r2SCAN run on Co4GaGe3 (R3), (10-11) surface, ending in Co over Ge finished: work function φ = 4.58 eV
r2SCAN run on V2Pd3(1 0 1) (I4/mmm), Pd termination above Pd and V finished: work function φ = 4.26 eV
r2SCAN run on Y4Rh3Zn(0 1 1) (Pmmm), YRh termination above YRh and YRh finished: work function φ = 3.20 eV
r2SCAN run on awaruite (FeNi3), (1 1 0) face, 2 Ni termination above FeNi finished: work function φ = 4.31 eV
r2SCAN run on CaLaBiFeO6(1 0 -1) (Pc), O termination above O, O and LaBiFe finished: work function φ = 4.52 eV
r2SCAN run on Co2VAl (Fm-3m), (111) surface, ending in half a plane of Al over Co finished: work function φ = 4.50 eV
r2SCAN run on Y3Mg3IrPdCu(10-10) (P-6), half a layer of Mg termination above Pd finished: work function φ = 3.48 eV
r2SCAN run on CeNiAs (P-6m2), (0001) surface, ending in Ce over NiAs finished: work function φ = 3.26 eV
r2SCAN run on hexagonal tantalum diboride(0001), 2 B termination above Ta finished: work function φ = 6.22 eV [observed: TaB2 (P6/mmm): work function = 4.09 eV (298 K)]
r2SCAN run on SrNb4O6(0 0 1) (P4/mmm), Sr termination above O finished: work function φ = 0.93 eV
r2SCAN run on hcp Fe (P63/mmc), (0001) surface, ending in Fe over Fe finished: work function φ = 4.95 eV [observed: Fe (Im-3m): work function = 4.7 eV (approximate value, photoelectric)]
r2SCAN run on BiCu3Se4(1 1 0) (I-42m), half a layer of Se termination above 2 Cu finished: work function φ = 5.48 eV
r2SCAN run on Mn5GaSe8(1 1 0) (F-43m), Mn3GaSe4 termination above MnSe2 finished: work function φ = 5.43 eV
r²SCAN+rVV10 run on La5ZnTe4(1 0 0) (I4/m), half a layer of LaTe termination above LaZn finished: work function φ = 2.93 eV
r2SCAN run on GdIn3 (Pm-3m), (110) surface, ending in half a plane of In over GdIn finished: work function φ = 3.94 eV
r2SCAN run on Ba2Al7Si (P-4m2), (001) surface, ending in half a plane of Ba over Al and AlSi finished: work function φ = 2.56 eV
r2SCAN run on Ba2AgAu3Zn4(1 0 0) (P-4m2), BaAgAuZn2 termination above BaAu2Zn2 finished: work function φ = 3.34 eV
r2SCAN run on Mg2ZnIn (P4/mmm), (102) surface, ending in Mg over ZnIn finished: work function φ = 3.82 eV
r2SCAN run on Zr3S(0 0 1) (Cmcm), Zr termination above Zr finished: work function φ = 3.65 eV
r2SCAN run on LaNiIn4(0 1 0) (Cmcm), half a layer of In termination above In finished: work function φ = 4.04 eV
r2SCAN run on CuAgZn2 (P4/mmm), (100) surface, ending in CuAg over 2 Zn finished: work function φ = 4.24 eV
r2SCAN run on Sc3RuRh2Ge3 (Amm2), (011) surface, ending in half a plane of Ge over Rh finished: work function φ = 4.44 eV
r2SCAN run on Sc3Rh4Zn(10-11) (R-3m), Rh termination above Sc, Rh, Sc, Rh and Sc finished: work function φ = 3.66 eV
r2SCAN run on Fe3Co4Si(0 0 1) (I4/mmm), half a layer of FeSi termination above 2 Co finished: work function φ = 4.22 eV